Simulation summary

r²SCAN run on NaSb2 in Fd-3m, at the lattice parameters of NaBi2 finished: mean distance to the closest neighbouring atom = 3.500 angstrom, ⟨d⟩ from the Sb site to its 6 NNs = 3.310 angstrom
GGA-PBEsol run on galena (lead sulfide), uniaxial [001] strain of +1.5%, laterally clamped finished: mean distance to the closest neighbouring atom = 2.952 angstrom, minimum first-shell coordination distance d_min of S = 2.952 angstrom, d_max from S to its first coordination shell = 2.997 angstrom
GGA-PBEsol run on ordered HfTe1.5S1.5, 2D form, strained +2% along both in-plane axes finished: mean distance to the closest neighbouring atom = 2.539 angstrom, vertical distance between the top and bottom atoms = 6.360 angstrom, minimum first-shell coordination distance d_min of S = 2.092 angstrom, d_max from S to its first coordination shell = 2.562 angstrom
r²SCAN run on BiSbSeTe2, 2D form, ε_yy = +4.5%, other strain components zero, y in-plane and ⊥ shortest lattice vector finished: mean distance to the closest neighbouring atom = 3.023 angstrom, vertical distance between the top and bottom atoms = 7.013 angstrom, minimum first-shell coordination distance d_min of Sb = 2.988 angstrom, d_max from Sb to its first coordination shell = 3.126 angstrom